Calculated properties

At the rev-vdW-DF2 level, a single S_Si defect 1.5 Å beneath the Si-terminated IrSi(011) surface (axes b < a < c, S relaxes off the site) (remark: this method missed its lab check on pure metals) shows a ΔE for host + H₂S(g) → host with S replacing one Si + H₂(g) + Si(s) of 1.31 eV.
At the rev-vdW-DF2 level, an adlayer of iPr-amd on Al/Ni-terminated NiAl(110) (1.64 nm² cell, iPr-amd: N,N'-diisopropylacetamidinate) shows an electron work function at a surface coverage of 0.6 nm⁻² of 3.99 eV, a q_Bader per adsorbate (average, 0.6 nm⁻²) of -0.93 e, an electron work function at a surface coverage of 1.2 nm⁻² of 3.48 eV, a q_Bader per adsorbate (average, 1.2 nm⁻²) of -0.97 e, an electron work function at a surface coverage of 1.8 nm⁻² of 3.11 eV and a q_Bader per adsorbate (average, 1.8 nm⁻²) of -0.98 e.
According to r2SCAN + SOC, BBaPd₄ (Pnma, No. 62) (r2SCAN structure, axes b < a < c) has an average carrier speed at the Fermi level of 4.87 ×10⁵ m/s.
At the transition-state theory with Eckart tunneling on PBE0-D3(BJ)//ωB97X-D3(BJ) level, the gas-phase reaction Al(CH3)3 + cyclo[NHSiH2NHSiH2] → Al(NHSiH2NHSiH2CH3)(CH3)2 (second reactant: a molecular model of a silazane ring of two Si; surface modeled: silicon nitride) (remark: not checked against measurements; a structure keeps a stray imaginary mode; overstated, as the saddle lies below the reactants) shows a common logarithm of the high-pressure limiting rate coefficient in cm³ molecule⁻¹ s⁻¹ at 100 °C of -10.8, a common logarithm of the high-pressure limiting rate coefficient in cm³ molecule⁻¹ s⁻¹ at 200 °C of -11.7, a common logarithm of the high-pressure limiting rate coefficient in cm³ molecule⁻¹ s⁻¹ at 300 °C of -12.3 and a common logarithm of the high-pressure limiting rate coefficient in cm³ molecule⁻¹ s⁻¹ at 400 °C of -12.7.
According to LAK on r2SCAN geometries, an O atom (neighbours Ga at 1.80 Å (which has 4 O), Ga at 1.90 Å (5 O), Zn at 1.93 Å (4 O); 3.62 Å from the defect) at an O vacancy holding one H (charge -1; as H on metal; the missing O was bonded to 2 In, 1 Ga and 1 Zn; nearest metals In at 2.1 Å, Ga at 2.1 Å, Zn at 2.2 Å, In at 2.3 Å and Zn at 3.3 Å) in InGaZnO₄ in the amorphous phase (remark: such values missed their lab check; a learned potential made the glass; it may ionize in a larger cell; metals trap two of the electrons, and in HSE06 such forms are almost never as stable as charge +1) has a ¹⁷O C_Q of 4.97 MHz and an asymmetry parameter η of the electric field gradient tensor of 0.39.
At the ωB97M(2)//PBE0-D3(BJ) level, the gas-phase reaction Zr(OH)(OMe)3 → Zr(OMe)3 + OH (remark: not checked against measurements) shows a bond dissociation enthalpy (BDE) at 298 K of 517.1 kJ mol⁻¹.
At the RPBE ΔSCF on r2SCAN+rVV10 geometries level, a surface Ti atom (bonded to 5 N; 0.2 Å below the surface's top heavy atom; one of 13 alike) of pristine TiN(100) (remark: its lab check passed, but had no case like this) shows a Ti 2p3/2 BE shift from the substrate signal of 0.04 eV.
According to transition-state theory on r2SCAN+rVV10, the reaction [C5H7O2]* + RuO4 → [C5H7O2]O2RuO2* at a full inhibitor layer of acetylacetone (enol) (bound by Hacac + NH2* → C5H7O2* + NH3; 3.4 per nm²), less one molecule per cell, on amorphous Si₃N₄ surface with 4.3 NH₂ nm⁻² and 4.3 NH nm⁻² (1.16 nm² cell, gas at 10 Pa) (remark: not checked against measurements; an unconfirmed saddle; its edge-sharing tetrahedra may be unusually reactive; one patch of a glass that a learned potential made; the slab has a lower form; with estimated vibrations) has an Arrhenius activation energy Ea with the adsorbed state as initial state, T = 250 °C of 0.33 eV, a log10 of the forward prefactor in s⁻¹ at 250 °C, with the adsorbed state as the initial state of 11.7, a base-10 logarithm of the unimolecular rate constant from the adsorbed state in s⁻¹ at 250 °C of 8.5, a log10 of the back-reaction rate constant in s⁻¹ at 250 °C of -1.7 and a log10 of the forward rate per site in s⁻¹ at 250 °C, ignoring the reverse reaction of 2.3.